First-principles data

Q: What does HSE06 give for the (100) surface plane of orthorhombic Au2Ag intermetallic (Cmcm, No. 63) (8.2 Å thick layer)?
A: The calculated energy band gap is 0.00 eV.

Q: What does r2SCAN+rVV10 give for orthorhombic indium gallium antimonide InGa2Sb3 (Cmc21, No. 36)?
A: The cell volume per atom is 30.4 Å³ per atom.